Calculated properties

Within LAK on r2SCAN geometries, an O atom (bonded to 1 In and 2 Ga; 3.63 Å from the defect) at an O vacancy holding two H (charge 0; as two H on metals; the missing O was bonded to 2 In and 2 Zn; nearest metals In at 2.0 Å, Zn at 2.2 Å, In at 2.3 Å, Zn at 2.5 Å and Zn at 3.5 Å) in low-density non-crystalline InGaZnO4 (mass density 5.53 g/cm³) (remark: such values missed their lab check; a learned potential made the glass) is found to have an oxygen-17 quadrupolar coupling C_Q of 3.53 MHz.